With DFT (r2SCAN), we obtain for SrCoNi (Imma) a net magnetization of 0.6 μB per atom. Calculations on monoclinic Ag2VCl6 (#14) with r2SCAN+U+rVV10 yield a net magnetization of 0.1 μB per atom. Calculations on orthorhombic EuPdPb2 (#63) with DFT (r2SCAN) yield a net magnetization of 0.0 μB per atom. With DFT (r2SCAN), we obtain for triclinic BaAg(SeO4)2 (#2) a net magnetization of 0.0 μB per atom. Calculations on Zr2Co4Ga3 (Cmce) with DFT (r2SCAN) yield a net magnetization of 0.0 μB per atom. With DFT (r2SCAN), we obtain for MnFeIrSi (F-43m) a net magnetization of 0.0 μB per atom. Calculations on orthorhombic Mn2FeAs2 (#72) with DFT (r2SCAN) yield a net magnetization of 1.2 μB per atom. Calculations on monoclinic CrFe2Pt8 (#12) with DFT (r2SCAN) yield a net magnetization of 0.5 μB per atom.